First-principles data

formula & space group & case & theory & remark & result \\
\hline
ZnAl2SiO6 & C2/c, monoclinic & T = 300 K & r²SCAN & - & median speed (heat carriers along the worst direction) 2.0 km/s; median lifetime (heat carriers along the worst direction) 7.4 ps \\
Sr2Cu2ZnO2Se2 & I4/mmm, tetragonal & electron transport & r2SCAN+SOC & - & highest power factor over relaxation time (300 K) 1.7 ×10¹⁰ W/(m K² s); highest power factor over relaxation time (600 K) 4.7 ×10¹⁰ W/(m K² s); highest power factor over relaxation time (900 K) 8.5 ×10¹⁰ W/(m K² s) \\
Y6PtO12 & R-3, rhombohedral & T = 600 K & r²SCAN & - & frequency below which heat is carried in 100 nm grains (50%) 68 cm-1; frequency below which heat is carried in 100 nm grains (90%) 300 cm-1 \\
Li4SrP2 & R-3m, rhombohedral & - & HSE06+SOC & - & undoped conductivity over relaxation time (a, 900 K) 0.00046 ×10¹⁸ per Ω m s; undoped conductivity over relaxation time (c, 900 K) 0.00045 ×10¹⁸ per Ω m s \\
hexagonal Cu3P & - & electron transport & r2SCAN+SOC & The undoped crystal's own electrons and holes change the coefficient by 10 μV/K or more up to 10²⁰ per cm³ at 300 K, up to 10²¹ at 600 K and up to 10²¹ at 900 K, and the second set's often at heavier doping and lower temperature too. Those values, of which some even have their sign reversed, hang on the overlap, and on giving electrons and holes the same relaxation time. r2SCAN can close a real gap & Seebeck coefficient at 300 K (doping 1e+18 per cm³) 34 μV/K; Seebeck coefficient at 300 K (doping 1e+19 per cm³) 34 μV/K; Seebeck coefficient at 300 K (doping 1e+20 per cm³) 34 μV/K; Seebeck coefficient at 300 K (doping 1e+21 per cm³) -43 μV/K \\
SrLa2Ta2N6 & I4/mmm & at 600 K & r²SCAN & - & lattice thermal conductivity within one 100 nm grain (a) 3.1 W/(m K); lattice thermal conductivity within one 100 nm grain (b) 3.1 W/(m K); lattice thermal conductivity within one 100 nm grain (c) 1.2 W/(m K) \\
MgP2O6 & C2/c & electrons & r2SCAN+SOC & - & Seebeck coefficient at 300 K (doping 1e+18 per cm³) -408 μV/K; Seebeck coefficient at 300 K (doping 1e+19 per cm³) -217 μV/K; Seebeck coefficient at 300 K (doping 1e+20 per cm³) -70 μV/K \\
HgCdTe2 & P3m1, trigonal & - & r2SCAN+rVV10 & may be too low, without LO-TO splitting & highest phonon frequency 156 cm-1 \\
Li3Y(BO3)2 & P21/c, monoclinic & - & r²SCAN & - & mean phonon frequency (Li) 434 cm-1; mean phonon frequency (Y) 190 cm-1; mean phonon frequency (B) 904 cm-1; mean phonon frequency (O) 488 cm-1 \\
K2Nb3O5Cl7 & C2/c & - & r²SCAN & - & highest phonon frequency 955 cm-1; mean phonon frequency 240 cm-1; Debye temperature of the mean phonon frequency 461 K; widest phonon gap 87 cm-1; zero point energy 44.7 meV/atom; isochoric specific heat at 298 K 0.536 J/(g K) \\
Ba3ZnSb2O9 & P63/mmc & holes & HSE06+SOC & - & Seebeck coefficient at 600 K (doping 1e+18 per cm³) 791 μV/K; Seebeck coefficient at 600 K (doping 1e+19 per cm³) 593 μV/K; Seebeck coefficient at 600 K (doping 1e+20 per cm³) 395 μV/K; Seebeck coefficient at 600 K (doping 1e+21 per cm³) 197 μV/K \\
MnGe & P6/mmm, hexagonal & - & GGA-PBEsol & - & resistivity at 300 K (a) 57 μΩ cm; resistivity at 300 K (c) 10 μΩ cm \\